1. Ti$_{4}$CuGaC$_{2}$ (space group P$\bar{6}$m2): r2SCAN magnetization 0.065 T, electron spin polarisation at ε$_{F}$ -9 %